Simulation summary

When NbAg$_{2}$ [P6/mmm] (on the lattice of NbCu2) is calculated with hybrid DFT (HSE06), the C$_{13}$ is 211.3 GPa, the C$_{33}$ is 772.0 GPa, the C$_{44}$ is 93.17 GPa, the Poisson's ratio (Voigt–Reuss–Hill average) is 0.333, the polycrystalline longitudinal sound velocity is 6.970 km/s and the polycrystalline transverse sound velocity is 3.486 km/s. When Hf$_{3}$Sn$_{2}$ [P4/mbm] is calculated with DFT (PBEsol), the average DOS within approximately ±0.2 eV of the Fermi level is 0.723 states/eV per atom, the shear modulus (VRH average) is 67.19 GPa, the Young's modulus (Voigt–Reuss–Hill average) is 170.5 GPa, the C$_{11}$ is 210.9 GPa, the C$_{12}$ is 82.70 GPa and the C$_{13}$ is 88.81 GPa. We ran PET-OMAD-S (machine-learned potential) on Ag$_{3}$TlGa$_{2}$Te$_{6}$ [I$\bar{4}$] and found that its formation energy is -0.2 eV/atom. We ran r2SCAN+D3(BJ) on C$_{4}$H$_{10}$N$_{2}$O$_{4}$ [P2$_{1}$2$_{1}$2$_{1}$] (-1.5% biaxial strain in the (001) plane, other dimensions held) and found that its orientationally averaged effective hole mass (harmonic average) is 3.740 m₀. We ran HSE03 on SrMoS3 [Pm-3m] (at 1.5 GPa) and found that its calculated band-gap energy is 0.0 eV. When Li$_{4}$Ba$_{2}$SrCaP$_{4}$ [C2/m] (+1.5% uniaxial strain along [100], other dimensions held) is calculated with DFT (PBEsol) (remark: doubtful), the average electron effective mass is 0.45 m₀. When Cu2ZnGeSTe3 [Amm2] (at 3 GPa) is calculated with DFT (PBEsol), the average volume per atom is 23 Å³ per atom. When BaZrPbO$_{5}$ [C2/c] (+1% biaxial strain in the (100) plane) is calculated with MACE-MPA-0 (machine-learned potential), the average volume per atom is 18 Å³ per atom.